VTa₂O₆(103) surface (I4₁/amd) / DFT-r2SCAN / E_vac − EF 3.79 eV
Ca7CuMg16F48 (C2/m) / r2SCAN0 / enthalpy of formation -3.93 eV per atom